orthorhombic Ba2TmCu3O7(011) surface (space group Pmmm, No. 47), outermost layer a half-occupied layer of O, subsurface O and Cu by r2SCAN meta-GGA → tensile surface stress averaged over directions 1.9 N/m
MoSeS (space group R3m) by r2SCAN+rVV10 → layer thickness between outermost nuclei 3.21 Å, layer strain when freed 0.0 %, layer spacing in the crystal 6.36 Å, shortest contact between layers 3.66 Å
tetragonal SnO (space group P4/nmm, No. 129), interstitial tungsten (W_{i}) diffusion, charge state +2, unpaired electrons: 2 by r2SCAN meta-GGA (remark: The search reached its limit of time before it had tried every likely hop, so a lower path is likelier than usual; r2SCAN's barrier changed by +0.36 eV from the smaller supercell to the larger, so it may not be converged in the cell's size; If the spin changes on the way, to 0 unpaired electrons, the barrier in r2SCAN could be as low as 2.15 eV; If the spin changes on the way, to 0 unpaired electrons, the barrier in HSE06 could be as low as 2.08 eV) → migration barrier (within the (0 0 1) plane) 2.47 eV, upper bound on the migration barrier (in all three dimensions) 2.56 eV
monoclinic Cd2(SO4)(OH)2 (space group C2/c, No. 15), missing oxygen atom, site 8f at 0.18 0.13 0.8 by r2SCAN with HSE06 band edges (remark: further charges may be stable) → transition level above valence band (+2/0) 2.15 eV, transition level below conduction band (+2/0) 2.42 eV
tetragonal EuRu2Ge2(103) surface (space group I4/mmm, No. 139), outermost layer Ru, subsurface Ge by r2SCAN meta-GGA → surface energy 1.42 J/m²
monoclinic Sr2MgTeO6 (space group C2/m, No. 12), missing strontium atom, in the growth that favours it most by r2SCAN with HSE06 band edges → formation energy with Fermi level at valence band top (charge +1) 3.77 eV, formation energy with Fermi level at valence band top (charge -1) 4.54 eV, formation energy with Fermi level at valence band top (charge -2) 5.89 eV
cubic Cu2ZnO4 (space group Fd-3m, No. 227), neutral missing oxygen atom, O-rich by r2SCAN meta-GGA → defect formation energy 1.69 eV
monoclinic HfZrO4 (space group Pc, No. 7), missing zirconium atom, an ordered alloy by HSE06 hybrid DFT (remark: v_Zr can rearrange into a lower defect; shallow levels aren't counted) → lowest stable charge -4 e
rock-salt ZrN, dilute niobium replacing zirconium by r2SCAN meta-GGA → heat of solution at saturation 0.38 eV, change of volume -2.7 Å³ per solute atom
monoclinic C12H10N2O4SZn(001) surface (space group C2/c, No. 15), outermost layer O, subsurface O and ZnS, from the bulk band edges by HSE06 hybrid DFT → ionization potential 7.95 eV
hexagonal RbPbIO6(10-12) surface (space group P6322, No. 182), outermost layer O, subsurface O and 2 O by r2SCAN meta-GGA → surface energy 0.60 J/m²
monoclinic MnV2O6(110) surface (space group C2/c, No. 15), outermost layer O (out of VO), subsurface V (out of VO) and 2 O, from the bulk band edges by HSE06 hybrid DFT → ionization potential 8.17 eV
tetragonal SrTiO3, titanium vacancy hopping, charge state -4 by RPA+ on r2SCAN's orbitals (remark: The elastic band doubled back on itself, so its highest point may not be the hop's lowest saddle; not checked against measurements) → migration barrier (one hop, over the second shortest distance, 3.91 Å) 5.29 eV
MnNiAs (space group P-62m), (0001) surface, ending in Mn3As over Ni3As2 and, on the other side, ending in Ni3As2 over Mn3As by r2SCAN meta-GGA → mean surface energy 1.32 J/m², mean tensile surface stress averaged over directions 1.6 N/m
rhombohedral Bi2Se2S (space group R3m, No. 160), selenium on the sulfur site by r2SCAN+rVV10 with HSE06 band edges (remark: further charges may be stable; Its formation energy is below zero at every Fermi level, so either the crystal takes up this defect in bulk, or a competing phase that would limit it isn't listed) → zero phonon line (electron capture at charge +4) 0.58 eV, relaxation energy (electron capture at charge +4) 0.46 eV, mean phonon energy (electron capture at charge +4) 18 meV, lower bound on the Huang Rhys factor (electron capture at charge +4) 25.0, classical barrier to nonradiative capture (electron capture at charge +4) 0.01 eV
monoclinic SrGa2O4(100) surface (space group P21/c, No. 14), outermost layer O, subsurface O and Ga, from the bulk band edges by HSE06 hybrid DFT → ionization potential 7.47 eV
monoclinic ZrGe2O6 (space group C2/c, No. 15), aluminum replacing zirconium by r2SCAN with HSE06 band edges → transition level above valence band (+1/0) 1.06 eV, transition level below conduction band (+1/0) 4.99 eV, transition level above valence band (0/-1) 1.61 eV, transition level below conduction band (0/-1) 4.44 eV
Cd4OS3 (space group Pmn21), (100) surface, ending in Cd2OS over Cd, from the bulk band edges by HSE06 hybrid DFT → ionization potential 6.32 eV
hexagonal Ho3Mn3Ga2Si(10-10) surface (space group P-62m, No. 189), outermost layer a half-occupied layer of Ho, subsurface Ga and Mn by r2SCAN meta-GGA → work function 3.57 eV
trigonal GeSiO4 (space group P3121, No. 152) by r2SCAN with HSE06 band edges (remark: only lower bounds) → p type limit above valence band 0.93 eV, n type limit below conduction band 0.25 eV
CuIn0.25Al0.75Te2 (space group I-42d), random alloy by r2SCAN+rVV10 → volume 27.7 Å³ per atom
TiNbN2 (space group P4/mmm), Nb and Ti on each other's sites, charge: 0 by r2SCAN meta-GGA → energy to exchange two nearby atoms -0.31 eV
quartz-type GeO2, vacancy-silicon pair (v_{Ge}–Si_{Ge}) by r2SCAN meta-GGA (remark: the host may rearrange around Si_Ge–v_Ge(-2); Si_Ge–v_Ge can rearrange into a lower defect; v_Ge can rearrange into a lower defect) → binding energy (positive if they attract) (Si_Ge(0) + v_Ge(-2) → Si_Ge–v_Ge(-2)) -0.13 eV
w-AlN, boron-boron pair (B_{Al}–B_{Al}) by HSE06 hybrid DFT (remark: some electrons of B_Al–B_Al(-2) may be the host's own) → binding energy (positive if they attract) (Fermi level at the conduction band's bottom) 0.83 eV